| Crystal | Symmetry | Case | observed | Method | B_0 [GPa] |
|---|---|---|---|---|---|
| CaGaSnH | P3m1 | - | - | PET-OMAD-S (machine-learned potential) | 45 |
| rhombohedral CsCl | R-3m, no. 166 | - | CsCl (CsCl type, Pm-3m): bulk modulus = 18.2 GPa (300 K, adiabatic) | PET-OMAD-S (machine-learned potential) | 18 |
| Li2CaGeO4 | I-42m | +4.5% biaxial strain in the (001) plane | - | PBEsol | 73 |
| tetragonal Al2Ir | P4/mmm, no. 123 | - | - | PET-OMAD-S (machine-learned potential) | 150 |